* 1L-zirconium diselenide/1L-Mo₀.₂₅W₀.₇₅Te₂: r2SCAN+rVV10 (remark: unreliable, as it has next to no gap) interlayer binding energy 15.82 meV/Å², separation between the two sheets 3.609 Å, interface dipole potential step 0.221 eV
* 1L-HfSeS/1L-Mo₀.₇₅W₀.₂₅Te₂: r2SCAN+rVV10 interlayer binding energy 15.44 meV/Å², separation between the two sheets 3.596 Å, interface dipole potential step 0.112 eV
* PtTe2 on WTeS: r2SCAN+rVV10 interlayer binding energy 16.28 meV/Å², separation between the two sheets 3.531 Å, interface dipole potential step -0.136 eV
* PtSeTe on Mo0.25W0.75Se2: r2SCAN+rVV10 interlayer binding energy 15.82 meV/Å², separation between the two sheets 3.658 Å, interface dipole potential step -0.059 eV
* Mo0.5W0.5S2 on GeSe: r2SCAN+rVV10 interlayer binding energy 19.49 meV/Å², separation between the two sheets 3.299 Å, interface dipole potential step 0.048 eV
* 1L-tin monosulfide/1L-palladium diselenide: r2SCAN+rVV10 interlayer binding energy 18.88 meV/Å², separation between the two sheets 3.139 Å, interface dipole potential step -0.196 eV
* 1L-BiClTe/1L-tin disulfide: r2SCAN+rVV10 interlayer binding energy 11.67 meV/Å², separation between the two sheets 3.594 Å, interface dipole potential step -0.045 eV
* 1L-CdPSe₃/1L-hafnium nitride iodide: r2SCAN+rVV10 interlayer binding energy 13.83 meV/Å², separation between the two sheets 3.687 Å, interface dipole potential step 0.031 eV
* 1L-molybdenum disulfide/1L-zirconium diselenide: r2SCAN+rVV10 interlayer binding energy 15.73 meV/Å², separation between the two sheets 3.321 Å, interface dipole potential step -0.033 eV
* 1L-zirconium triselenide/1L-In2Se3-tet: r2SCAN+rVV10 interlayer binding energy 13.99 meV/Å², separation between the two sheets 3.518 Å, interface dipole potential step -0.004 eV
* 1L-ZrSeS/1L-PtSeTe: r2SCAN+rVV10 (remark: unreliable, as it has next to no gap) interlayer binding energy 14.29 meV/Å², separation between the two sheets 3.512 Å, interface dipole potential step 0.251 eV
* 1L-Mo₀.₇₅W₀.₂₅S₂/1L-molybdenum ditelluride: r2SCAN+rVV10 interlayer binding energy 17.51 meV/Å², separation between the two sheets 3.644 Å, interface dipole potential step 0.105 eV
* HfSe2 on HfSSe: r2SCAN+rVV10 interlayer binding energy 13.86 meV/Å², separation between the two sheets 3.438 Å, interface dipole potential step 0.003 eV
* 1L-ZrSeS/1L-MoTeSe: r2SCAN+rVV10 interlayer binding energy 15.34 meV/Å², separation between the two sheets 3.378 Å, interface dipole potential step 0.056 eV
* 1L-tin diselenide/1L-PtTeS: r2SCAN+rVV10 interlayer binding energy 14.28 meV/Å², separation between the two sheets 3.32 Å, interface dipole potential step -0.194 eV
* 1L-hafnium disulfide/1L-gallium(II) sulfide: r2SCAN+rVV10 interlayer binding energy 13.36 meV/Å², separation between the two sheets 3.359 Å, interface dipole potential step 0.069 eV
* HfSSe on WTeSe: r2SCAN+rVV10 interlayer binding energy 15.74 meV/Å², separation between the two sheets 3.474 Å, interface dipole potential step 0.063 eV
* 1L-tungsten ditelluride/1L-HfSeS: r2SCAN+rVV10 (remark: unreliable, as it has next to no gap) interlayer binding energy 15.59 meV/Å², separation between the two sheets 3.581 Å, interface dipole potential step -0.138 eV
* 1L-ZrSSe/1L-Mo₀.₅W₀.₅Se₂: r2SCAN+rVV10 interlayer binding energy 15.71 meV/Å², separation between the two sheets 3.492 Å, interface dipole potential step 0.099 eV
* 1L-molybdenum trioxide/1L-hafnium triselenide: r2SCAN+rVV10 (remark: unreliable, as it has next to no gap) interlayer binding energy 12.53 meV/Å², interface dipole potential step 1.375 eV
* SnS2 on HfNBr: r2SCAN+rVV10 interlayer binding energy 13.15 meV/Å², separation between the two sheets 3.461 Å, interface dipole potential step 0.047 eV
* MoSeTe on MoSe2: r2SCAN+rVV10 interlayer binding energy 17.39 meV/Å², separation between the two sheets 3.737 Å, interface dipole potential step -0.089 eV
* 1L-gallium telluride/1L-Mo₀.₇₅W₀.₂₅S₂: r2SCAN+rVV10 interlayer binding energy 14.53 meV/Å², separation between the two sheets 3.636 Å, interface dipole potential step -0.071 eV
* WSeTe on In2Se3-oct: r2SCAN+rVV10 (remark: unreliable, as it has next to no gap) interlayer binding energy 16.05 meV/Å², separation between the two sheets 3.694 Å, interface dipole potential step -0.698 eV
* 1L-zirconium nitride bromide/1L-bismuth telluride: r2SCAN+rVV10 interlayer binding energy 12.97 meV/Å², separation between the two sheets 3.606 Å, interface dipole potential step -0.071 eV
* Bi2Te2Se on HfSeS: r2SCAN+rVV10 interlayer binding energy 13.45 meV/Å², separation between the two sheets 3.514 Å, interface dipole potential step -0.071 eV
* PtSSe on SnSb2Te4: r2SCAN+rVV10 interlayer binding energy 15.32 meV/Å², separation between the two sheets 3.457 Å, interface dipole potential step 0.158 eV
* 1L-molybdenum diselenide/1L-tungsten disulfide: r2SCAN+rVV10 interlayer binding energy 17.53 meV/Å², separation between the two sheets 3.492 Å, interface dipole potential step -0.011 eV
* 1L-WSeTe/1L-Mo₀.₅W₀.₅Se₂: r2SCAN+rVV10 interlayer binding energy 17.75 meV/Å², separation between the two sheets 3.755 Å, interface dipole potential step -0.094 eV
* 1L-Mo₀.₇₅W₀.₂₅S₂/1L-MoSi₂N₄: r2SCAN+rVV10 interlayer binding energy 20.17 meV/Å², separation between the two sheets 3.333 Å, interface dipole potential step 0.124 eV
* WSeS on PdS2: r2SCAN+rVV10 interlayer binding energy 16.54 meV/Å², separation between the two sheets 3.247 Å, interface dipole potential step 0.035 eV
* GeI2 on MoTe2: r2SCAN+rVV10 interlayer binding energy 13.14 meV/Å², separation between the two sheets 3.796 Å, interface dipole potential step -0.056 eV